DFT results

compound & theory & remark & result \\
\hline
Zr adatom on Mo(110) & r2SCAN+rVV10 & - & shortest distance to an Mo atom at the most stable adsorption site 2.63 angstrom; vertical distance above the outermost atom of the clean surface, at the minimum-energy site 2.08 angstrom; q_Bader at the most stable adsorption site 0.80 e; unsigned Hirshfeld spin moment of the adatom in its ground-state adsorption site 0.64 Bohr magnetons \\
single molybdenum adatom on the (100) surface of copper whose outermost layer is 25 at.% molybdenum & GGA-PBEsol & the added element's arrangement is assumed & shortest distance to an Mo atom at the most stable adsorption site 2.08 angstrom; vertical distance above the outermost atom of the clean surface, at the minimum-energy site 1.45 angstrom; q_Bader at the most stable adsorption site 0.27 e; unsigned Hirshfeld spin moment of the adatom in its ground-state adsorption site 0.08 Bohr magnetons \\
single molybdenum adatom on the (110) surface of tungsten whose outermost layer is 25 at.% molybdenum & r2SCAN+rVV10 & the added element's arrangement is assumed & minimum adatom–Mo distance at the TS of the lowest-barrier hop 2.34 angstrom; transition-state height above the clean surface's topmost atom, for the lowest-barrier hop 1.84 angstrom; net atomic charge from Bader analysis at the saddle of the easiest hop -0.03 e; magnitude of the Hirshfeld atomic spin population N↑ − N↓ of the adatom at the easiest hop's saddle point 0.00 Bohr magnetons \\
one Ru ad-atom on Ru(0001) covered by 1.0 ML of pseudomorphic Mo & r2SCAN+rVV10 & the added element's arrangement is assumed & shortest distance to an Mo atom at the most stable adsorption site 2.41 angstrom; vertical distance above the outermost atom of the clean surface, at the minimum-energy site 1.79 angstrom; q_Bader at the most stable adsorption site -0.54 e; unsigned Hirshfeld spin moment of the adatom in its ground-state adsorption site 0.00 Bohr magnetons \\
single molybdenum adatom on the (110) surface of tantalum whose outermost layer is 25 at.% molybdenum & r2SCAN+rVV10 & the added element's arrangement is assumed & shortest distance to an Mo atom at the most stable adsorption site 2.33 angstrom; vertical distance above the outermost atom of the clean surface, at the minimum-energy site 1.64 angstrom; q_Bader at the most stable adsorption site -0.41 e; unsigned Hirshfeld spin moment of the adatom in its ground-state adsorption site 0.00 Bohr magnetons \\